Simulation summary

DFT-LDA run on PbGe2C (space group P3m1) finished: density of electronic states g(E) within roughly 0.2 eV on either side of the Fermi level = 0.460 states/eV per atom, average electron speed at the Fermi level = 5.542 10⁵ m/s
revPBE run on BaFe2PbO6 (space group P4/mmm) (remark: doubtful: it includes the strain energy of another functional's geometry) finished: ΔH_f = -1.28 eV per atom
GGA-PBE run on HfMoO5 (space group Pm) finished: volume per atom = 13.9 Å3/atom
GGA-PBE run on ordered Sn0.75Si0.25O2 (space group Cmmm), +1% uniaxial strain along [001] finished: hole effective mass m_h* harmonically averaged over directions = 1.599 mₑ, strain energy = 1.105 meV atom⁻¹, uniaxial normal stress (compression negative) = 3.200 GPa